Computed values

formula; system; functional; remark; ¹⁷O quadrupole coupling C_Q (eQV_zz/h) [MHz]; EFG asymmetry parameter η
amorphous InGaZnO4 quenched at 270 K/ps; "O atom (bonded to 2 In and 1 Ga; 2.67 Å from the defect) at interstitial H (charge -1; as a hydroxyl; nearest metals Ga at 2.3 Å, Ga at 2.8 Å, In at 3.3 Å, In at 3.3 Å and In at 3.6 Å)"; r²SCAN; "such values missed their lab check; a learned potential made the glass; metals trap two of the electrons, and in HSE06 such forms are almost never as stable as charge +1"; 2.69; 0.59